Simulation summary

[DFT-r2SCAN] Mo5C2 (space group C2/c): formation energy = -0.06 eV/atom
[DFT-r2SCAN] Ca1 I3 Tl1 (space group Cmcm): magnetic moment = 0.00 μB per atom